Crystal; Space group; System; Theory; Remark; Result
clean (0001) surface of β-Si3N4; -; Al atom (bonded to 3 N of the surface) of reacted AlMe2(OiPr) (split into Al (on N), 2 × CH3 (on Si) and C3H7O (on Si)), 0.67 nm⁻² coverage; r2SCAN on r2SCAN+rVV10 geometries; "the surface is metastable, as it has a lower form; other products may be lower"; "Bader charge on Al in the ground state 2.38 e; atoms-in-molecules (AIM) charge on Al with the core vacancy present and its charge counted 2.51 e; increase in the adsorbate's Bader electron population with the core hole (an overestimate of the charge transfer) 0.71"
wurtzite ZnO; -; substitutional sodium impurity at the zinc site next to a substitutional sulfur impurity at the oxygen site (Na_Zn–S_O), lowest formation energy configuration for each q; DD-r2SCAN; "the pair may not be bound; not checked against measurements"; "lowest principal value of the elastic dipole tensor for q = -1, E_F = E_VBM (positive = expansive) 13.2 eV; intermediate principal component of the defect elastic dipole in charge state -1, Fermi energy at the valence-band maximum, positive for a defect that expands the host 15.5 eV; highest elastic dipole principal value for the defect with charge -1, Fermi level at the top of the valence band (expansion positive) 15.5 eV"
amorphous multicomponent oxide with In, Ga and Zn cations in a mole ratio of 1:3:6; -; O atom (bonded to 1 In, 1 Ga and 1 Zn at 1.81 to 2.11 Å), quenched, defect-free, sample ID 6; LAK on r2SCAN geometries; "such values missed their lab check; a learned potential made the glass"; NQCC C_Q for ¹⁷O 4.15 MHz
bare alpha-Al2O3 (0001); -; Ta atom (bonded to 4 N, and to O of the surface) of intact adsorbed Ta(NtBu)(NEt2)3, 0.73 nm⁻² coverage; HSE06 ΔSCF on r2SCAN+rVV10 geometries; "not checked against measurements; partly dissociated, with a bond stretched by over 18%; less sure for a transition metal in a compound"; core-level Ta 4f7/2 binding-energy shift (relative to Ta bonded to 4 N in gaseous Ta(NtBu)(NEt2)3) 1.24 eV
low-density amorphous structure of InGaZnO4 at 5.24 grams per cubic centimetre; -; "In atom (neighbours O at 2.09, 2.12, 2.20, 2.22 and 2.44 Å; nearest metal In at 3.17 Å; 4.61 Å from the defect) at an O vacancy holding one H (charge 0; as H on metal; the missing O was bonded to 2 Ga and 1 Zn; nearest metals Zn at 1.8 Å, Ga at 2.0 Å, Ga at 2.8 Å, Ga at 3.7 Å and Ga at 4.0 Å)"; LAK on r2SCAN geometries; "not checked against measurements; a learned potential made the glass; the isotropic part lacks core polarization; this form is never the stable one in HSE06"; "¹¹⁵In Fermi contact hyperfine coupling 41.9 MHz; A_min(¹¹⁵In) (hyperfine principal value of smallest magnitude) 41.6 MHz; A_mid(¹¹⁵In) (hyperfine principal value of intermediate magnitude) 41.8 MHz; largest-magnitude principal value of the ¹¹⁵In hyperfine tensor 42.4 MHz"
diamond cubic Si; -; substitutional boron next to interstitial silicon (B_Si–Si_i), net magnetization 1 μB (q = 0), 0 μB (q = -1); HISS; "one charge is never the lowest (negative U); such values missed their lab check"; "Franck–Condon energy E_FC in final charge state 0, from the ground-state geometry of initial charge state -1 0.29 eV; dimensionless Huang–Rhys coupling constant S for the defect relaxing in charge state 0 from its charge -1 geometry 13; effective phonon energy at charge 0, 0/-1 configuration coordinate 23 meV; Franck–Condon energy E_FC in final charge state -1, from the ground-state geometry of initial charge state 0 0.27 eV; dimensionless Huang–Rhys coupling constant S for the defect relaxing in charge state -1 from its charge 0 geometry 12; effective phonon energy at charge -1, 0/-1 configuration coordinate 22 meV"
diamond (C); -; substitutional beryllium next to substitutional beryllium (Be_C–Be_C), charge +1, spin 1/2, about Cs symmetry, nucleus: Be with 3 C at 1.80 to 1.86 Å and 1 Be at 1.84 Å, part of the defect, 1.8 Å from the atom with the most spin; r2SCAN on HSE06 geometries; -; "A_iso(⁹Be) 9.32 MHz; dipolar hyperfine coupling constant T of ⁹Be (A∥ = a_iso + 2T) -1.72 MHz; e²qQ/h (⁹Be) 0.30 MHz; net spin within the atom's Voronoi cell 0.059 electrons"
H-covered Si0.5Ge0.5(100) surface (2×1, 1 H on each dimer atom); -; "etch step (*Ge)(*Si)GeF2 + HF(g) → (*Si)GeF3 + *GeH (HF breaking the Ge-Ge back bond; once the site has reacted with 1 HF), the Ge atom with initial neighbours F 1.75 Å, F 1.77 Å, Si 2.39 Å, Ge 2.43 Å, cleaving its 2.43 Å bond, 1.22 nm² slab cell"; HSE06-D3(BJ)//r2SCAN+rVV10; "not checked against measurements; one random arrangement of the alloy"; "adsorption energy of the pre-reaction complex (negative if exothermic) -0.40 eV; reaction energy from separated reactants to product 0.13 eV"
zinc-blende GaAs; -; carbon in an interstitial position (C_i), net magnetization 2 μB (q = 0), 1 μB (q = -1); HISS + one-dimensional multiphonon theory with HSE06 coupling; "the spin is unsure; one vibration describes it poorly; such values missed their lab check badly, and real capture can be far faster"; σ_n(T = 300 K) for direct multiphonon capture of an electron at a defect of charge 0 9.5e-16 cm²
amorphous-phase GeSe; -; reaction Ge-Ge + H2S → Ge-SH + H-Ge of one molecule with one Ge-Ge bond, at one 2.5 Å bond picked for a low product and as typical, with the attacked Ge bonded to 3 Se and 1 Ge, and the leaving Ge to 4 Ge at angles of 82°, 107° and 112° to the bond; r2SCAN+rVV10; "this method missed its lab check on reaction energies; a learned potential made the glass"; "Gibbs energy of reaction Δ_rG (25 °C, all partial pressures 1 bar) 0.92 eV; Gibbs energy of reaction Δ_rG (400 °C, all partial pressures 1 bar) 1.56 eV; Gibbs energy of reaction Δ_rG (900 °C, all partial pressures 1 bar) 2.35 eV"
interstitial O near the interface of amorphous Al2O3 on amorphous InGaZnO4; -; 0.9 Å into the amorphous Al2O3 from interface 2, bonded to 2 O at charge +2, bonded to 3 Al at charge -2; TASK; "one site in one model; shallow levels aren't counted; its depth differs with its charge"; "stable charge state at the VBM of amorphous InGaZnO4 1 e; most stable charge state when E_F lies at the CBM of a-InGaZnO4 -2 e"
the reaction HCOOH* → HCOO* + H* on Ir(111) precovered with 3.9 CO per nm²; -; 1.03 nm² cell; optB88-vdW//rev-vdW-DF2; "the same calculation in rev-vdW-DF2 missed its lab check on clean surfaces' barriers; any barrier to entering the layer is left out"; apparent activation energy relative to the gas-phase reactant -0.23 eV
amorphous oxide of Ga and Zn in the atomic ratio 1:5; -; "O atom (bonded to 4 Zn; 3.61 Å from the defect) at an O vacancy with one H 2.5 Å away (charge -1; as H on metal; the missing O was bonded to 1 Ga and 3 Zn; the metals nearest to the vacant site are Ga at 1.6 Å, Zn at 1.6 Å, Zn at 1.7 Å, Zn at 2.5 Å and Ga at 3.2 Å)"; r²SCAN; "not checked against measurements; a learned potential made the glass; metals trap two of the electrons, and in HSE06 such forms are almost never as stable as charge +1; without the cell's charged background, about 0.2 eV higher per unit of positive charge; with the core hole its sign may differ"; "initial-state O 1s core-level shift (CLS) from the mean O binding energy in the defect-free film 0.19 eV; ΔE_B(O 1s, initial state) with respect to the same site in the defect-free cell -0.20 eV"
amorphous oxide of In and Zn in the atomic ratio 5:1; -; "In atom (bonded to 6 O; 3.89 Å from the defect) at interstitial H (charge -1; as H on metal; nearest metals In at 1.9 Å, In at 2.0 Å, Zn at 2.7 Å, In at 3.2 Å and In at 3.4 Å)"; r²SCAN; "such values missed their lab check, which had only other elements; a learned potential made the glass; usually not the lowest form at this charge"; "¹¹⁵In C_Q 201 MHz; asymmetry parameter η of the electric field gradient tensor 0.36"
Al(CH3)3* dissociation to Al(CH3)2* + CH3* on Rh(211) with 1.7 acac/nm² preadsorbed; -; 1.78 nm² cell, acac: acetylacetonate; r2SCAN+rVV10//rev-vdW-DF2; "the same calculation in rev-vdW-DF2 missed its lab check on clean surfaces' barriers; an adsorbed state may be short-lived; it may split as it lands; only an estimate, as no saddle converged; the slab's lower magnetic state isn't used"; intrinsic activation energy of the surface step, from the adsorbed reactant 0.33 eV
amorphous indium gallium zinc oxide (In:Ga:Zn = 2:1:2 in atomic ratio) with interstitial chlorine; -; charge -1, as a chloride ion, with Cl bonded to Zn at 2.57 Å, Ga at 2.60 Å, Zn at 2.63 Å, In at 2.66 Å, In at 2.98 Å; r²SCAN; a learned potential made the glass; "highest defect-mode frequency in the harmonic, fixed-host approximation 256 cm^-1; Bader charge of that Cl -0.70 e"
SnSSe/ZrSe2 heterobilayer (SnSSe on top, ordered S-Sn-Se from the bottom) at the midpoint between the AbC AbC and AbC BcA stackings; -; atomic planes listed from the bottom, A/B/C for anions, layers strained to share one in-plane unit cell; r2SCAN+rVV10; not checked against measurements; "ΔE relative to AbC AbC stacking 25.53 meV per unit cell; interlayer gap Δz between the interfacial atomic planes 3.183 angstrom; electrostatic potential difference (vacuum above minus vacuum below) 268.7 mV"
α-cristobalite SiO2(101) slab bearing 4.9 single silanols (≡Si-OH) per square nanometer of surface; -; "band of the Si-O stretch of OH bonded to Si (mixed with the bend of OH bonded to Si; motion of the slab's own bonds; one mode per cell) at the reacting site before the step Hf-O-H* + Zr(NMe2)4 → Hf-O-Zr(NMe2)3* + HNMe2 (earlier: HfCl4 binds at O-H and loses Cl as HCl, then H2O replaces the grafted group's Cl with OH, releasing HCl (three times)), 1.6 nm² per periodic cell"; GGA-PBEsol; "not checked against measurements; rough, from few k-points"; infrared intensity per cell, sum of the two in-plane polarizations 68 km/mol
wurtzite GaN; P63mc; interstitial Fe, in the lowest form on its migration path; GGA-PBEsol; "a rival form or path lies close; not checked against measurements"; "relaxation volume in charge state +1 with the Fermi level at the valence band maximum 14.9 Å³; trace of the relaxation volume tensor for q = +1, E_F at the CBM 20.5 Å³"
amorphous oxide of Ga and Zn in the atomic ratio 2:1; -; Zn atom (bonded to 4 O at 1.83 to 2.49 Å), quenched, defect-free, sample ID 7; LAK on r2SCAN geometries; "such values missed their lab check; a learned potential made the glass"; ⁶⁷Zn quadrupolar coupling constant C_Q 49.1 MHz
monoclinic ZrO2; P21/c; Sc on Zr's site next to Sc on Zr's site, charge -1, spin 1/2, about C1 symmetry, nucleus: O with 2 Zr at 2.04 to 2.13 Å and 1 Sc at 2.06 Å, 2.84 Å from the atom with the most spin; r2SCAN on HSE06 geometries; this charge is never the stable one; "C_Q(¹⁷O) -1.11 MHz; net spin within the atom's Voronoi cell 0.050 electrons"
an extra Li atom in amorphous Ta36Si14N50; -; relaxed from the largest voids, mean over sites; r²SCAN; "this method missed its lab check; a learned potential made the glass; the glass settled further at some sites; an estimate, as the glass settled further at some sites; other atoms move most in some hops; single hops understate the barrier to diffusion"; solution energy at the saddle point of the lowest-barrier hop, relative to bulk Li 0.45 eV
AlN (aluminum nitride); P6_3mc; ordered alloy with O on 1 of 8 N sites, wurtzite structure, neutral Al8N7O cell (P1 symmetry), tensile loading along [0001] with all other stress components relaxed to zero; RPBE; "not checked against measurements; may be of another magnetic state; the cell distorts with no load, and only one orientation of that was followed; a metastable form, as the cell has a lower one with no load; earlier instabilities weren't tested; the crystal gives way abruptly"; "ideal tensile strength (first maximum of the true stress) 23.5 GPa; engineering strain corresponding to the ideal tensile strength 9.1 %"
zinc-blende ZnS; F-43m; substitutional hafnium impurity at the zinc site (Hf_Zn), μ_i = μ_i(pure element) for every species; rev-vdW-DF2 with HSE06 band edges; not checked against measurements; "defect formation energy E^f for a mid-gap Fermi level 0.22 eV; q minimizing the formation energy E_f(q) at E_F = E_g/2 above the VBM 2 e"